Computed values

PBEsol gives Ag₁₃In₃ in Amm2, No. 38 (remark: without LO-TO splitting) a maximum zone-center phonon frequency (no LO-TO splitting) of 174 cm⁻¹.

r2SCAN gives CuTlTe2 in I-42d (+2.25% shear strain between [100] and [001]) a mean nearest-neighbour distance of 2.656 Å, a min. Te–1NN distance of 2.571 Å and a d_max from Te to its first coordination shell of 2.581 Å.